Simulation summary

Rh3V2 (#71), (001) surface plane, 13.7 Å thin film; HSEsol; calculated band gap 0.00 eV
Al2Sr (#191); DFT-LDA; calculated band gap 0.00 eV
Cu2MoTi3 (#123); HSEsol; calculated band gap 0.00 eV
Sc6IrAs2 (P-62m); HSE; calculated band gap 0.00 eV
Al5Ni4Ru (#12); HISS; calculated band gap 0.00 eV
SnIn5Au3, (010)-oriented film, roughly 14 Å in thickness, a {110} face of the cubic parent, outermost indium substituted with antimony; BEEF-vdW; calculated band gap 0.00 eV
MoTa (#12), (100) surface plane, 4.0 Å thin film; HISS; calculated band gap 0.00 eV
ScCuPb (P-62m); N12; calculated band gap 0.00 eV
Sc4GeO8 (#12), (100) surface plane, 10.1 Å thin film; HISS; calculated band gap 6.54 eV
V7Pt (I4/mmm), (100) surface, 4.2 Å film; GGA-PBEsol; calculated band gap 0.00 eV
CsGaH4 (Pnma), (100) surface, 14.8 Å film; HSE (remark: doubtful: the cells may differ in a second way, such as a distortion that only some of them made, so their differences needn't come from the stated change); calculated band gap 5.79 eV
CoRu2Sc3, (110)-oriented film, parent-cubic {110} orientation, with a thickness of about 9 Å; GGA-PBEsol; calculated band gap 0.00 eV
Al4CuNi2 (#166), (11-20) surface plane, 8.1 Å thin film; GGA-PBEsol; calculated band gap 0.00 eV
Co5Fe2Ti (#139), (100) surface plane, 7.7 Å thin film; GGA-PBEsol (remark: doubtful); calculated band gap 0.00 eV
Zn6Pt3Sr2 (#189); HSE; calculated band gap 0.00 eV
InMg2NaSe4 (#121); HSE; calculated band gap 2.97 eV
SnGe3S2Se2 (R3m), (11-20) surface, 7.8 Å film; r²SCAN; calculated band gap 0.98 eV
ZnTe (#181); HSE; calculated band gap 1.28 eV [expt.: ZnTe (zincblende, F-43m): band gap 2.28 eV (300 K)]
NiBi2Ba2Te2O12 (#148); PBEsol+DMFT; calculated band gap 3.99 eV
CoSi (#62), (100) surface plane, 10.6 Å thin film; rMS-RPBEl; calculated band gap 0.00 eV
SnBaO2 (#59); r²SCAN0; calculated band gap 3.04 eV
PbTe2 (#140), (100) surface plane, 3.4 Å thin film; GGA-PBEsol; calculated band gap 0.00 eV
Sn8Co4Rh4SrBa3 (#107); HSE; calculated band gap 0.00 eV
Pb3SnPd8 (#6); WC; calculated band gap 0.00 eV